Q: What does harmonic transition-state theory on optB88-vdW//rev-vdW-DF2 give for release of N,N'-dimethylacetamidinate from adsorbed Al(Me-amd)(CH<sub>3</sub>) as Me-amd*, leaving Al(CH<sub>3</sub>)*, on Al/Ru-terminated RuAl(110) (Me-amd: N,N'-dimethylacetamidinate) (remark: the same calculation in rev-vdW-DF2 missed its lab check on barriers)?
A: The log₁₀ of the forward rate constant k<sub>f</sub> (s⁻¹) at 200 °C is 6.9, the log₁₀ of the forward rate constant k<sub>f</sub> (s⁻¹) at 300 °C is 7.5, the log₁₀ of the forward rate constant k<sub>f</sub> (s⁻¹) at 400 °C is 7.9 and the log10 k<sub>b</sub> (s⁻¹ per site, unit coverages) at 300 °C is 8.0.

Q: What does harmonic transition-state theory on rev-vdW-DF2 give for the reaction Rh(EtCp)(chd)* → Rh(EtCp)* + chd* on Rh(211) precovered with 7.9 O per nm² (1.78 nm² cell, chd: 1,3-cyclohexadiene) (remark: this method missed its lab check on clean surfaces' barriers; the layer rearranges into a higher form than its reference, and a lower one may exist; an adsorbate's ring lies on the surface, and has nearly left its metal; may be too fast, as any rise to the separated fragments isn't counted)?
A: The log₁₀ of the forward rate constant k<sub>f</sub> (s⁻¹) at 200 °C is 11.6, the log₁₀ of the forward rate constant k<sub>f</sub> (s⁻¹) at 300 °C is 11.8 and the log₁₀ of the forward rate constant k<sub>f</sub> (s⁻¹) at 400 °C is 12.0.

Q: What does harmonic transition-state theory on rev-vdW-DF2 give for the reaction N2H4* → 2 NH2* on Mo(110) precovered with 2.7 N(CH3)2 per nm² (1.12 nm² cell) (remark: this method missed its lab check on clean surfaces' barriers)?
A: The log₁₀ of the forward rate constant k<sub>f</sub> (s⁻¹) at 200 °C is 12.0, the log₁₀ of the forward rate constant k<sub>f</sub> (s⁻¹) at 300 °C is 12.3, the log₁₀ of the forward rate constant k<sub>f</sub> (s⁻¹) at 400 °C is 12.5 and the log10 k<sub>b</sub> (s⁻¹ per site, unit coverages) at 300 °C is -14.4.

Task: estimate the harmonic transition-state theory on optB88-vdW//rev-vdW-DF2 result for hydrogen loss from adsorbed SiHF (SiHF* → SiF* + H*) on the Ni/Si-terminated NiSi(010) slab with bulk axes b < a < c (remark: the same calculation in rev-vdW-DF2 missed its lab check on barriers).
Answer: log₁₀ of the forward rate constant k<sub>f</sub> (s⁻¹) at 200 °C 9.9, log₁₀ of the forward rate constant k<sub>f</sub> (s⁻¹) at 300 °C 10.5, log₁₀ of the forward rate constant k<sub>f</sub> (s⁻¹) at 400 °C 11.0 and log10 k<sub>b</sub> (s⁻¹ per site, unit coverages) at 300 °C 7.6

Q: What does harmonic transition-state theory on r2SCAN+rVV10//rev-vdW-DF2 give for the reaction Ru(C6H6)(tmm)* → Ru(CH2C(CH)CH2)(C6H6)* + H* on Ru(0001) precovered with 3.1 tmm per nm² (1.59 nm² cell, tmm: trimethylenemethane) (remark: the same calculation in rev-vdW-DF2 missed its lab check on clean surfaces' barriers; may be too fast, as any rise to the separated fragments isn't counted)?
A: The log₁₀ of the forward rate constant k<sub>f</sub> (s⁻¹) at 200 °C is -8.9, the log₁₀ of the forward rate constant k<sub>f</sub> (s⁻¹) at 300 °C is -5.2, the log₁₀ of the forward rate constant k<sub>f</sub> (s⁻¹) at 400 °C is -2.6 and the log10(s<sub>r</sub>) at 300 °C, with s<sub>r</sub> the reactive sticking coefficient without blocking by the layer is -16.9.

Task: estimate the harmonic transition-state theory on optB88-vdW//rev-vdW-DF2 result for the elementary step Si<sub>3</sub>H<sub>8</sub>* → SiH<sub>3</sub>SiHSiH<sub>3</sub>* + H* on tetragonal MoSi<sub>2</sub>(112) (Si termination) with N(CH<sub>3</sub>)<sub>2</sub> pre-adsorbed at 4.0 per nm² (1.24 nm² cell) (remark: the same calculation in rev-vdW-DF2 missed its lab check on clean surfaces' barriers).
Answer: log₁₀ of the forward rate constant k<sub>f</sub> (s⁻¹) at 200 °C -1.2, log₁₀ of the forward rate constant k<sub>f</sub> (s⁻¹) at 300 °C 1.0, log₁₀ of the forward rate constant k<sub>f</sub> (s⁻¹) at 400 °C 2.5, log10 k<sub>b</sub> (s⁻¹ per site, unit coverages) at 300 °C 2.6 and log10(s<sub>r</sub>) at 300 °C, with s<sub>r</sub> the reactive sticking coefficient without blocking by the layer -10.8

Task: estimate the harmonic transition-state theory on r2SCAN+rVV10//rev-vdW-DF2 result for the reaction AlCpCl2* → AlCl2* + (Cp)* on Al-terminated NiAl(100) (remark: the same calculation in rev-vdW-DF2 missed its lab check on barriers; an adsorbate's ring lies on the surface, and has nearly left its metal).
Answer: log₁₀ of the forward rate constant k<sub>f</sub> (s⁻¹) at 200 °C 13.0, log₁₀ of the forward rate constant k<sub>f</sub> (s⁻¹) at 300 °C 13.1 and log₁₀ of the forward rate constant k<sub>f</sub> (s⁻¹) at 400 °C 13.1

Task: estimate the harmonic transition-state theory on r2SCAN+rVV10//rev-vdW-DF2 result for the reaction Ir(C2H4)2(Cp)* → Ir(cyclo[CCHCHCHCH])(C2H4)2* + H* on Ir(211) precovered with 1.6 (Cp) per nm² (1.82 nm² cell) (remark: the same calculation in rev-vdW-DF2 missed its lab check on clean surfaces' barriers; an adsorbate's ring lies on the surface, and has nearly left its metal; may be too fast, as any rise to the separated fragments isn't counted).
Answer: log₁₀ of the forward rate constant k<sub>f</sub> (s⁻¹) at 200 °C 11.2, log₁₀ of the forward rate constant k<sub>f</sub> (s⁻¹) at 300 °C 11.6 and log₁₀ of the forward rate constant k<sub>f</sub> (s⁻¹) at 400 °C 11.8

Q: What does harmonic transition-state theory on r2SCAN+rVV10//rev-vdW-DF2 give for the formation of C5H5* and SiI* from cyclo[CH(SiI)CHCHCHCH]* on silicon-terminated HfSi(210) (axis convention b < c < a) (remark: the same calculation in rev-vdW-DF2 missed its lab check on barriers; the saddle has no imaginary mode on a rigid slab)?
A: The log₁₀ of the forward rate constant k<sub>f</sub> (s⁻¹) at 200 °C is 6.2, the log₁₀ of the forward rate constant k<sub>f</sub> (s⁻¹) at 300 °C is 7.2, the log₁₀ of the forward rate constant k<sub>f</sub> (s⁻¹) at 400 °C is 7.9 and the log10 k<sub>b</sub> (s⁻¹ per site, unit coverages) at 300 °C is 5.9.

Task: estimate the harmonic transition-state theory on RPBE//rev-vdW-DF2 result for the elementary step Al(CH<sub>3</sub>)<sub>2</sub>(ads) + ZrBr<sub>4</sub>(ads) → Al(CH<sub>3</sub>)<sub>2</sub>Br(ads) + ZrBr<sub>3</sub>(ads) on Al-terminated D0_23 ZrAl<sub>3</sub>(110).
Answer: log10 k<sub>fwd</sub> (s⁻¹ per site, unit coverages) at 200 °C 4.5, log10 k<sub>fwd</sub> (s⁻¹ per site, unit coverages) at 300 °C 5.9, log10 k<sub>fwd</sub> (s⁻¹ per site, unit coverages) at 400 °C 6.8 and log10 k<sub>b</sub> (s⁻¹ per site, unit coverages) at 300 °C 8.3

Task: estimate the harmonic transition-state theory on RPBE//rev-vdW-DF2 result for the reaction CH<sub>3</sub>* → CH<sub>2</sub>* + H* on Al/Co-terminated CoAl(110) with 7.7 CH<sub>3</sub> per nm² preadsorbed (0.91 nm² cell) (remark: the program warned about an electronic state).
Answer: log₁₀ of the forward rate constant k<sub>f</sub> (s⁻¹) at 200 °C 8.1, log₁₀ of the forward rate constant k<sub>f</sub> (s⁻¹) at 300 °C 9.0 and log₁₀ of the forward rate constant k<sub>f</sub> (s⁻¹) at 400 °C 9.6

Q: What does harmonic transition-state theory on optB88-vdW//rev-vdW-DF2 give for the reaction Rh(CO)* → Rh* + CO* on Si-terminated MnP-type RhSi(011) (axes b < a < c) precovered with 15.2 Si per nm² (1.58 nm² cell) (remark: the same calculation in rev-vdW-DF2 missed its lab check on clean surfaces' barriers; the surface itself rearranges)?
A: The log₁₀ of the forward rate constant k<sub>f</sub> (s⁻¹) at 200 °C is 1.5, the log₁₀ of the forward rate constant k<sub>f</sub> (s⁻¹) at 300 °C is 3.3 and the log₁₀ of the forward rate constant k<sub>f</sub> (s⁻¹) at 400 °C is 4.6.

Task: estimate the harmonic transition-state theory on RPBE//rev-vdW-DF2 result for MoOCl<sub>4</sub>* + Si* → MoOCl<sub>3</sub>* + SiCl* on Mo<sub>3</sub>Si(110) (Si termination, precovered with 8.9 Si per nm²) (1.35 nm² cell) (remark: an adsorbed state may be short-lived; it may split as it lands; only an estimate, as no saddle converged; may be too fast, as any rise to the separated fragments isn't counted).
Answer: log10 k<sub>fwd</sub> (s⁻¹ per site, unit coverages) at 200 °C 13.0, log10 k<sub>fwd</sub> (s⁻¹ per site, unit coverages) at 300 °C 13.1 and log10 k<sub>fwd</sub> (s⁻¹ per site, unit coverages) at 400 °C 13.1

Task: estimate the harmonic transition-state theory on rev-vdW-DF2 result for CH<sub>2</sub>C* → CH<sub>2</sub>* + C* on Si/Ti-terminated Ti<sub>5</sub>Si<sub>3</sub>(0001) (remark: this method missed its lab check on barriers; the program warned about an electronic state; an adsorbed atom has sunk below the surface).
Answer: log₁₀ of the forward rate constant k<sub>f</sub> (s⁻¹) at 200 °C 12.3, log₁₀ of the forward rate constant k<sub>f</sub> (s⁻¹) at 300 °C 12.5, log₁₀ of the forward rate constant k<sub>f</sub> (s⁻¹) at 400 °C 12.6 and log10 k<sub>b</sub> (s⁻¹ per site, unit coverages) at 300 °C -10.6

Q: What does harmonic transition-state theory on RPBE//rev-vdW-DF2 give for the reaction Ni(C2H4)Cl* → NiCl* + C2H4* on Al-terminated Ni2Al3(10-11) (remark: a bond is so stretched that an adsorbate may be little more than its pieces; the barrier may be too low, as DFT didn't follow the whole path)?
A: The log₁₀ of the forward rate constant k<sub>f</sub> (s⁻¹) at 200 °C is 5.1, the log₁₀ of the forward rate constant k<sub>f</sub> (s⁻¹) at 300 °C is 6.4 and the log₁₀ of the forward rate constant k<sub>f</sub> (s⁻¹) at 400 °C is 7.4.

Q: What does harmonic transition-state theory on r2SCAN+rVV10//rev-vdW-DF2 give for CCHCHCHCO(ads) → CCHCHCHC(ads) + O(ads) on the Pt(111) surface (remark: the same calculation in rev-vdW-DF2 missed its lab check on barriers)?
A: The log₁₀ of the forward rate constant k<sub>f</sub> (s⁻¹) at 200 °C is -11.8, the log₁₀ of the forward rate constant k<sub>f</sub> (s⁻¹) at 300 °C is -7.4, the log₁₀ of the forward rate constant k<sub>f</sub> (s⁻¹) at 400 °C is -4.3 and the log10 k<sub>b</sub> (s⁻¹ per site, unit coverages) at 300 °C is -3.3.